formula; system; functional; remark; result
reaction RhCp(CO)2* → Rh(CO)2* + (Cp)* on Si-terminated MnP-type RhSi(011) (axes b < a < c); -; RPBE//rev-vdW-DF2; the saddle is mainly another motion than the bond's breaking; "Ea from the adsorbed reactant 0.56 eV; apparent activation energy relative to the gas-phase reactant 0.11 eV"
α-AlF3(11-20); reaction Al(hfac)* + F* + Hhfac(g) → Al(hfac)2* + HF(g) at a top Al atom (originally bonded to 5 F), 1.39 nm² supercell; ωB97M-V//r²SCAN+rVV10; "not checked against measurements; a state may be metastable"; ligand uptake energy (negative = exothermic) -0.60 eV
adsorbed MoO2Cl2 on bare W(110); intact molecule, surface coverage 0.88 nm^-2; r²SCAN+rVV10; "partly dissociated, with a bond stretched by over 18%; at best metastable, as a reacted form is lower in r2SCAN+rVV10"; "adsorption-induced deformation energy of the surface 0.55 eV; adsorbate distortion energy 8.20 eV; interaction energy of the deformed adsorbate and surface -13.94 eV; nonlocal correlation contribution to the adsorption energy (dispersion) -0.71 eV; change in vibrational zero-point energy (ZPE) due to adsorption -0.01 eV; highest adsorbate harmonic frequency 507 cm⁻¹"
isolated system of one neutral cesium atom and one neutral platinum atom; lowest-lying state found, rV(r)/(Z_1Z_2) in atomic units; scalar-relativistic r²SCAN; "not checked against measurements; lacks spin-orbit coupling, which matters here"; "screening function Φ(R = 1.2 Å) 0.00265; screening function Φ(R = 1.3 Å) 0.00182; screening function Φ(R = 1.4 Å) 0.00123; screening function Φ(R = 1.5 Å) 0.000819; screening function Φ(R = 1.6 Å) 0.000525; screening function Φ(R = 1.8 Å) 0.000171"